Calculated properties

DFT-r2SCAN predicts that the complex formed by a vacancy on the nitrogen sublattice and hafnium replacing silicon (V_N–Hf_Si) in β-silicon nitride (P63/m, no. 176) (lowest-energy configuration for each charge state) (remark: the supercell may bias an open shell's anisotropy; not checked against measurements) has a rate of change of formation energy with (001) in-plane biaxial tensile strain at charge 0 of -167 meV/%, a strain derivative of the defect formation energy for uniaxial stress along [100] (tensile strain positive), charge state 0, minimum over defect orientations of -60 meV/% and a rate of change of the formation energy with uniaxial-stress tensile strain along [100], q = 0, highest value over orientations of -32 meV/%.
r2SCAN+rVV10 gives W(NtBu)2(NMe2)2 adsorbed on bare Ti(0001) (coverage 0.64 × 10¹⁴ cm⁻², molecular state) (remark: partly dissociated, with a bond stretched by over 18%; the slab's magnetism is unchecked; the slab's magnetism is probably much exaggerated; at best metastable, as a reacted form is lower in r2SCAN+rVV10; some Bader basins are ill defined) a Q_Bader(adsorbate), net of -3.22 e.
harmonic transition-state theory on r2SCAN+rVV10//rev-vdW-DF2 gives the surface reaction Si2H6* + Cl* ⟶ SiH3SiH2* + HCl* on the Co/Si-terminated CoSi2(110) slab (remark: the same calculation in rev-vdW-DF2 missed its lab check on barriers; a bond is so stretched that an adsorbate may be little more than its pieces; only an estimate, as no saddle converged; a reactant or product has no intact minimum) a lg(k_rev/s⁻¹) at 300 °C, site-normalised, unit coverages of -3.1.
r2SCAN+rVV10 gives the 7-cation-layer free-standing (0001) slab of hexagonal wurtzite AlN (P63mc) (2×2 cell (33 Å²), OH⁻ on the +P face and H⁺ on the −P face, 3 each, 1 Sc-for-Al substitution(s) in the outermost cation layer at the +P surface) (remark: not checked against measurements; includes a lasting rearrangement of the host) an average change in bond vectors upon doping, cation layer 1 counted from the polarization-positive face of 0.62 angstrom, an average change in bond vectors upon doping, cation layer 2 counted from the polarization-positive face of 0.14 angstrom, an average change in bond vectors upon doping, cation layer 3 counted from the polarization-positive face of 0.04 angstrom, an average change in bond vectors upon doping, cation layer 4 counted from the polarization-positive face of 0.01 angstrom, an average change in bond vectors upon doping, cation layer 5 counted from the polarization-positive face of 0.00 angstrom and an average change in bond vectors upon doping, cation layer 6 counted from the polarization-positive face of 0.00 angstrom.
PBEsol on HSE06 geometries predicts that an interstitial tungsten atom (W_i) in GaN (gallium(III) nitride) (charge +1, spin 1/2, about Cs symmetry, nucleus: Ga with 4 N at 1.93 to 1.95 Å, 4.96 Å from the atom with the most spin, mean of 2 alike) has an e²qQ/h for ⁶⁹Ga of -6.43 MHz and a ∫(ρ↑ − ρ↓) dV over the atom's Voronoi cell of 0.003 electrons.
r2SCAN on r2SCAN+rVV10 geometries gives intact adsorbed acetic acid on clean Pt(111) (θ = 0.94 nm⁻²) a work function of the adsorbate-covered surface of 4.71 eV.
HSE06 on r2SCAN+rVV10 geometries predicts that antipolar orthorhombic (Pbca) ZrO2 co-doped with 3.12 cat.% Y and 3.12 cat.% V (zero external stress, random alloy modelled by one Zr30YVO64 SQS) (remark: not checked against measurements) has a HOMO energy relative to the polar Pca2_1 phase, anion-aligned of -0.14 eV and a CBM position referenced to the CBM of the polar Pca21 phase, using anion alignment of -0.20 eV.
r2SCAN+rVV10 predicts that a surface Ge atom (bonded to H and 2 Ge, and to F of the adsorbate; 1.5 Å below the adsorbate-free surface's top heavy atom) beside reacted XeF2 (split into Xe (with no bond to the surface) and 2 × F (on Ge)) on Ge(100)-(2×1), with one OH and one H on each dimer, and every OH on the same side of the row (coverage 0.78 per nm²) (remark: other products may be lower) has a length of the Ge–H bond of 1.52 angstrom, a smallest bond length d(Ge–Ge) of 2.44 angstrom, a maximum Ge–Ge bond length of 2.45 angstrom and a substrate–adsorbate bond distance d(Ge–F) of 1.82 angstrom.